Calculated properties

HISS gives near-interfacial V_O in Si$_{0.75}$Ge$_{0.25}$(001)/SiO$_{2}$/HfO$_{2}$ (Si$_{0.75}$Ge$_{0.25}$ pseudomorphic to Si) (2.6 Å into the amorphous SiO2 from interface 1, the upper (001) face of Si0.75Ge0.25 against SiO2, total charge 0, reaction: among the atoms of Si-Si + HF, a step that breaks F-H and forms Hf-O, O-Hf, Si-H and Si-F) (remark: one path at one site in one model; the reactants have a lower arrangement; not checked against measurements) an E$_{IS}$ − E(site⁰) − E(HF, gas) of 0.45 eV.